GGA-PBE gives CoPdNi6Ge4Si4 [Cm] a density of electronic states g(E) within roughly 0.4 eV on either side of the Fermi level of 0.331 states/eV per atom and a mixing enthalpy with respect to Pm PdNi3Ge2Si2 and Pm CoNi3Ge2Si2 of 2.811 meV per atom.
MACE-MPA-0 (machine-learned potential) predicts that a neutral Ge vacancy (V_Ge) in ilmenite-type MgGeO3 (40-atom simulation cell, with respect to the elemental phases) has an E_form of 10.8 eV.